Simulation summary

Crystal, Space group, System, Method, Remark, Result
"β-Si3N4(0001) (NH2: 6.0 nm⁻², NH: 6.0 nm⁻²)", -, "band of the N-H stretch of hydrogen-bonded NH2 bonded to two Si (the lower in wavenumber of 2 such; one mode per cell) at the reacting site before the step N-MoF5* + NH3 → N-MoF4(NH2)* + HF (earlier: MoF6 binds at N-H and loses F as HF; one surface proton had also moved), 1.5 nm² cell", PBEsol, -, average length of the bonds undergoing the stretching vibration 1.078 Å
reaction Ir(C2H4)2(acac)* → Ir(C2H4)(acac)* + C2H4* on Ir(111), -, acac: acetylacetonate, RPBE//rev-vdW-DF2, this method puts whole depositions too far uphill, "energy change of the surface reaction, each species adsorbed on its own -0.84 eV"
amorphous MoO3 with 4.1 OH per nm² (a model of molybdenum's native oxide), -, "reaction C6H6N* + H2O → aniline + OH* at a full inhibitor layer of aniline (bound by aniline + OH* → C6H6N* + H2O; 2.7 per nm²), 1.46 nm² cell, gas at 10 Pa", transition-state theory on r²SCAN+rVV10, "this method missed its lab check on layers' densities and losses; from a constrained structure, not a true saddle; one patch of a glass that a learned potential made; with estimated vibrations", "log10(net TOF / s⁻¹) at 150 °C, without competing reactions 0.8; log10(net TOF / s⁻¹) at 250 °C, without competing reactions 1.3; log10(net TOF / s⁻¹) at 350 °C, without competing reactions 1.6; log10(net TOF / s⁻¹) at 450 °C, without competing reactions 1.9"
wurtzite aluminum nitride, No. 186, Ta_i defect, r²SCAN with HSE06 band edges, a lower state may be missing; an unsure finite-size correction; such peaks were too low in GaN, luminescence band maximum for radiative capture of a hole by the defect with charge +2 2.38 eV